First-principles data

TiIrPtAu (Pmmm) by r2SCAN (remark: without LO-TO splitting) => highest phonon wavenumber at q = 0 (without LO–TO splitting) 201 cm-1
TaNbN2 (Fmmm) by PBEsol => v_t (polycrystal) 2.738 km s⁻¹, elastic-constant Debye temperature T_D 396.3 K
LiGaSi (lithium gallium silicide) (P6_3/mmc, #194) by PBEsol => enthalpy of formation -0.08 eV atom⁻¹
K2MgGeSe4 (I-42m, #121), (110) biaxial strain, ε = +1.2% by r2SCAN => calculated E_g (direct) 2.377 eV
KCd2BO3BrCl (R3, #146) by r2SCAN => hole effective mass m_h* harmonically averaged over directions 2.214 m₀
ScAl5N6 (scandium aluminum nitride) (P3m1, #156) by HSE06 => calculated E_g (direct) 4.320 eV
BaLa2Fe (R3m) by PBEsol => density of states within about 0.2 eV of the Fermi energy 0.931 states/eV per atom, Fermi velocity averaged over the Fermi surface 2.392 10⁵ m/s
TaZr2MoP4 (tantalum zirconium molybdenum phosphide) (Pmm2, #25), same cell size and shape as TaNb2MoP4 by PBEsol => density of states within about 0.2 eV of the Fermi energy 0.623 states/eV per atom
CdPb2Zn2Se5 (cadmium lead zinc selenide) (R3m, #160) by HSE06 => calculated energy gap 1.49 eV
In5P4Sb (I-4m2) by WC (remark: doubtful: it includes the strain energy of another functional's geometry) => enthalpy of formation -0.15 eV atom⁻¹
intermetallic NbVPd2 (P4/mmm, #123) by MACE-MPA-0 (machine-learned potential) => enthalpy of formation -0.25 eV atom⁻¹
NiSe6Br2 (P-1, #2) by r2SCAN+rVV10 => hole effective mass m_h* harmonically averaged over directions 1.375 m₀
Mg2CdZnO4 (magnesium cadmium zinc oxide) (R-3m, #166) by revTPSS (remark: doubtful) => hole effective mass m_h* harmonically averaged over directions 1.056 m₀
In2AlNSb2 (P3m1), at 4 GPa by HSE12s => average volume per atom 24.1 Å³ per atom
B1 PbSe, (110) biaxial strain, ε = -1% by rev-vdW-DF2 => lowest Γ-point phonon frequency excluding acoustic modes (imaginary reported as negative) 46.16 cm-1
intermetallic VRhSn (F-43m, #216) by GW (G0W0@r2SCAN) => calculated energy gap 0.75 eV